Computed values

At the PBEsol level, Br4F4K3Rb (Amm2, no. 38) shows a hole effective mass (harmonic mean over directions) of 1.936 m0, a Voigt–Reuss–Hill shear modulus of 7.57 GPa, a Young's modulus (Voigt–Reuss–Hill average) of 20.43 GPa, a highest Gamma-point phonon wavenumber of the calculated cell of 306.2 cm^-1, an alloy formation enthalpy from the I4/mmm parent compounds KBrF and RbBrF of 3.445 meV/atom and a Poisson's ratio (Hill) of 0.350.
According to LDA, GeIn2Ni3 (P6/mmm, no. 191) has a cell volume per atom of 15.4 Å³/atom.
At the MACE-MPA-0 (machine-learned potential) level, Cr4HfNb (F-43m, no. 216) shows a heat of formation of -0.10 eV/atom.
At the HSE06 level, InLiO2 (I-42d, no. 122) shows a computed lowest direct bandgap of 3.105 eV.